Computed values

Task: estimate the B3LYP-D4/C-PCM with 12 explicit outer waters result for [Ru(NH3)5(H2O)2]⁴⁺(aq) (capped trigonal prismatic, singlet).
Answer: mean coordination bond length ⟨Ru–NH3⟩ 2.119 Å, average Ru–OH₂ bond length 2.089 Å, number of hydrogen bonds accepted from the solute by outer-shell water molecules 14 and number of H-bonds accepted by the solute from the outer waters 1